When HfNiRu2B [P4/mmm] is calculated with r²SCAN, the E<sub>f</sub> is -0.5 eV per atom.
When Ba3Mg7Sn4 [C2/m] is calculated with r²SCAN, the E<sub>f</sub> is -0.5 eV per atom.
When CrNp<sub>2</sub>S<sub>6</sub> [P2<sub>1</sub>/c] is calculated with r²SCAN, the E<sub>f</sub> is -1.5 eV per atom.
When MgCo<sub>4</sub>Ga<sub>11</sub> [P2/m] is calculated with r²SCAN, the E<sub>f</sub> is -0.2 eV per atom.
We ran r2SCAN+rVV10 on Fr<sub>2</sub>LiTaTe<sub>4</sub> [Fddd] and found that its E<sub>f</sub> is -0.9 eV per atom.
When Ti<sub>2</sub>Pt<sub>9</sub>Sb [P4/mmm] is calculated with r²SCAN, the E<sub>f</sub> is -0.7 eV per atom.
We ran r²SCAN on LaRhGa [Pnma] and found that its E<sub>f</sub> is -0.9 eV per atom.
When ReGa<sub>4</sub> [Im-3m] is calculated with r²SCAN, the E<sub>f</sub> is -0.1 eV per atom.
When La<sub>3</sub>CTe [P2<sub>1</sub>/m] is calculated with r2SCAN+rVV10, the E<sub>f</sub> is -0.8 eV per atom.
When C<sub>4</sub>H<sub>9</sub>N<sub>7</sub> [P2<sub>1</sub>/m] is calculated with r2SCAN+rVV10, the E<sub>f</sub> is 0.0 eV per atom.
When KInSnCl<sub>4</sub> [I4mm] is calculated with r2SCAN+rVV10, the E<sub>f</sub> is -1.4 eV per atom.
We ran r²SCAN on HfZr<sub>2</sub>Pd<sub>2</sub> [P4/mbm] and found that its E<sub>f</sub> is -0.5 eV per atom.